DFT results

Task: estimate the HSE06 on r2SCAN+rVV10 geometries result for polar orthorhombic (Pca21) HfO2 with Y on 3.12% of the cation sites and Nb on 3.12% of the cation sites (stress-free, one quasi-random Hf30YNbO64 cell, uniform polarization reversal with oxygen crossing the cation planes, through Pbcm).
Answer: calculated band-gap energy (at the transition state) 4.8 eV

Q: What does HSE06 on r2SCAN+rVV10 geometries give for polar orthorhombic (Pca21) ZrO2 with Mg on 3.12% of the cation sites and compensating vacancies on 1.56% of the O sites ((001) film at 0% biaxial strain, one quasi-random Zr31MgO63 cell, uniform polarization reversal through the tetragonal structure)?
A: The calculated band-gap energy (at the transition state) is 5.5 eV.

Q: What does HSE06 on r2SCAN+rVV10 geometries give for vacancy-compensated Zn-doped zinc-blende Al0.75Sc0.25N (12.5% of cation sites substituted, 4.17% of N sites vacant) (stress-free, one quasi-random Al30Sc12Zn6N46 cell) (remark: this method missed its lab check)?
A: The calculated band-gap energy (counting any defect levels) is 1.9 eV.

Q: What does PBEsol give for carbon-doped ZrO2, antipolar orthorhombic phase (Pbca), dopant concentration 6.25% of cation sites (stress-free, one quasi-random Zr30C2O64 cell) (remark: not checked against measurements)?
A: The calculated band-gap energy (counting any defect levels) is 3.5 eV.

Q: What does HSE06 on r2SCAN+rVV10 geometries give for perovskite SrTiO3:Ba (3 Ba_Sr per 8 f.u.) (one quasi-random cell, stress-free, space group Cm) (remark: not checked against measurements)?
A: The calculated band-gap energy is 3.6 eV.

Q: What does HSE06 on r2SCAN+rVV10 geometries give for wurtzite AlN with La on 8.33% of the cation sites ((0001) film at 0% biaxial strain, one quasi-random Al44La4N48 cell, lowest unconstrained path found for polarization reversal in 48 formula units)?
A: The calculated band-gap energy (at the transition state) is 4.2 eV.

Q: What does LDA give for Er-doped tetragonal (P42/nmc) ZrO2 with Er on 18.8% of cation sites and compensating vacancies on 4.69% of O sites (stress-free, one quasi-random Zr26Er6O61 cell) (remark: not checked against measurements; nearer to cubic than to tetragonal; 4f levels left out)?
A: The calculated band-gap energy (counting any defect levels) is 3.7 eV.

Q: What does HSE06 on r2SCAN+rVV10 geometries give for Ba-doped tetragonal (P42/nmc) Hf0.5Zr0.5O2 with Ba on 3.12% of cation sites and compensating vacancies on 1.56% of O sites (clamped to the polar phase's (001) plane at +2% biaxial strain, in its own lowest orientation, one quasi-random Zr16Hf15BaO63 cell) (remark: not checked against measurements; the tetragonal cell is distorted, and is tetragonal only on average)?
A: The calculated band-gap energy (counting any defect levels) is 5.8 eV.

Task: estimate the G0W0@PBEsol on r2SCAN+rVV10 geometries result for rutile TiO2 ((101) film at -3% biaxial strain, space group P21/c) (remark: not checked against measurements).
Answer: calculated band-gap energy 3.5 eV

Q: What does HSE06 on r2SCAN+rVV10 geometries give for the 16-formula-unit cell of α-PbO2-phase TiO2 containing 1 Be and 2 Ta in place of Ti atoms (lowest arrangement found, stress-free, space group P1) (remark: not checked against measurements; the α-PbO2-type cell is partly reconstructed; the α-PbO2-type cell's phonons weren't tested)?
A: The calculated band-gap energy is 4.3 eV.

Task: estimate the PBEsol result for h-BN-like AlN with 33.3% Lu substitution on the cation sublattice, layers constrained to be planar (clamped to the wurtzite phase's (0001) plane at +3% biaxial strain, one quasi-random Al32Lu16N48 cell) (remark: the same calculation in HSE06 missed its lab check).
Answer: calculated band-gap energy (counting any defect levels) 1.4 eV

Q: What does HSE06 on r2SCAN+rVV10 geometries give for polar orthorhombic (Pca21) HfO2 with Zr on 75% of the cation sites (stress-free, one quasi-random Zr24Hf8O64 cell)?
A: The calculated band-gap energy (counting any defect levels) is 5.6 eV.

Task: estimate the DD-PBE0 on r2SCAN+rVV10 geometries result for perovskite SrTiO3:Ba (4 Ba_Sr per 8 f.u.) (one quasi-random cell, (001) film at -2% biaxial strain, space group P42mc) (remark: not checked against measurements; for one orientation of the dopants).
Answer: calculated band-gap energy 3.4 eV

Q: What does r2SCAN+rVV10 give for a 180° domain wall of (010) orientation in HfO2 in its polar orthorhombic Pca2_1 structure (with the tetragonal pattern kept and the polar layers in register) (remark: not checked against measurements)?
A: The calculated band-gap energy (of a single domain, on the supercell's k-mesh) is 5.0 eV, the calculated band-gap energy (with the walls, on the supercell's k-mesh) is 4.9 eV, the VBM position relative to the single-domain VBM is 0.14 eV and the conduction band edge relative to a single domain's is 0.02 eV.

Task: estimate the HSE06 on r2SCAN+rVV10 geometries result for Nd-substituted Pbca Hf0.5Zr0.5O2 (antipolar orthorhombic), Nd/(all cations) = 12.5%, compensating O vacancy site fraction = 3.12% (stress-free, one quasi-random Hf14Zr14Nd4O62 cell) (remark: not checked against measurements; 4f levels left out).
Answer: calculated band-gap energy (counting any defect levels) 5.2 eV

Task: estimate the LDA result for B1-phase AlN with Zn occupying 33.3% and Ta occupying 16.7% of cation sites (stress-free, one quasi-random Al24Zn16Ta8N48 cell) (remark: the same calculation in HSE06 missed its lab check).
Answer: calculated band-gap energy (counting any defect levels) 0.9 eV

Task: estimate the HSE06 on r2SCAN+rVV10 geometries result for polar orthorhombic (Pca21) Hf0.5Zr0.5O2 with Ca on 3.12% of the cation sites and compensating vacancies on 1.56% of the O sites (clamped to the polar phase's (111) plane at +3% biaxial strain, in its own lowest orientation, one quasi-random Zr16Hf15CaO63 cell) (remark: not checked against measurements).
Answer: calculated band-gap energy (counting any defect levels) 5.2 eV

Task: estimate the r2SCAN+rVV10 result for wurtzite CdSe, 180° domain wall, (31-40) wall plane (an IDB* with a kink every 3½ cells, whose step moves those kinks, at +3% biaxial strain across the polar axis) (remark: not checked against measurements; small changes of the gap are unreliable).
Answer: calculated band-gap energy (of a single domain, on the supercell's k-mesh) 1.0 eV, calculated band-gap energy (with the walls, on the supercell's k-mesh) 1.0 eV, VBM position relative to the single-domain VBM 0.02 eV and conduction band edge relative to a single domain's 0.02 eV

Task: estimate the HSE06 on r2SCAN+rVV10 geometries result for (B + Ta)-doped rutile TiO2 (8-f.u. cell, Ti sites substituted with 1 B and 1 Ta) (lowest arrangement found, stress-free, space group P1) (remark: not checked against measurements).
Answer: calculated band-gap energy 3.8 eV

Task: estimate the HSE06 on r2SCAN+rVV10 geometries result for polar orthorhombic (Pca21) ZrO2 with Er on 6.25% of the cation sites and compensating vacancies on 1.56% of the O sites ((111) film at +2% biaxial strain, one quasi-random Zr30Er2O63 cell) (remark: not checked against measurements; 4f levels left out).
Answer: calculated band-gap energy (counting any defect levels) 4.9 eV

Q: What does HSE06 on r2SCAN+rVV10 geometries give for polar orthorhombic (Pca21) HfO2 with La on 6.25% of the cation sites and compensating vacancies on 1.56% of the O sites ((111) film at +2% biaxial strain, one quasi-random Hf30La2O63 cell) (remark: not checked against measurements)?
A: The calculated band-gap energy (counting any defect levels) is 5.1 eV.

Q: What does HSE06 give for tetragonal (P42/nmc) ZrO2 with La on 3.12% of the cation sites and F on 1.56% of the anion sites (stress-free, one quasi-random Zr31LaO63F cell) (remark: not checked against measurements)?
A: The calculated band-gap energy (counting any defect levels) is 5.7 eV.

Task: estimate the HSE06 on r2SCAN+rVV10 geometries result for polar orthorhombic (Pca21) ZrO2 with Ce on 6.25% of the cation sites ((001) film at 0% biaxial strain, one quasi-random Zr30Ce2O64 cell, uniform polarization reversal through the tetragonal structure).
Answer: calculated band-gap energy (at the transition state) 4.2 eV

Q: What does HSE06 on r2SCAN+rVV10 geometries give for polar orthorhombic (Pca21) ZrO2 with Y on 6.25% of the cation sites and Nb on 6.25% of the cation sites (stress-free, one quasi-random Zr28Y2Nb2O64 cell, uniform polarization reversal with the polar and spacer layers swapping roles)?
A: The calculated band-gap energy (at the transition state) is 4.8 eV.